Computed values

| formula | symmetry | system | functional | remark | result |
|---|---|---|---|---|---|
| BaNi4O8 | R-3m | Sn substituting for Ni (site 1 of 2), 1 in 8 | r²SCAN | doubtful: the cells may differ in a second way, such as a distortion that only some of them made, so their differences needn't come from the stated change | DOS within ~0.4 eV of EF 0.312 states/eV per atom; spin polarization ratio near the Fermi energy 81.89 % |
| orthorhombic Ti2Ru3RhAl2 | Pmm2, orthorhombic | neutral antisite titanium on the ruthenium sublattice (next to 2 Al and 6 Ti), 32-atom cell | r²SCAN | - | DOS within ~0.4 eV of EF 0.378 states/eV per atom |